Calculated properties

crystal, functional, remark, static dielectric constant
amorphous Si86Mg14 oxynitride with 25% N, r²SCAN, a learned potential made the glass, 5.99
amorphous Si69B31 oxynitride with 56% N, r²SCAN, a learned potential made the glass, 5.72
"a-Zn–Ge–W–Al–O (19.1 at.% Zn, 8.4 at.% Ge, 6.5 at.% W, 4.2 at.% Al and 61.8 at.% O)", r²SCAN, a learned potential made the glass, 12.3
"a-Si–Ca–Al–O–N (34.2 at.% Si, 6.4 at.% Ca, 2.1 at.% Al, 16 at.% O and 41.3 at.% N)", r²SCAN, a learned potential made the glass, 9.32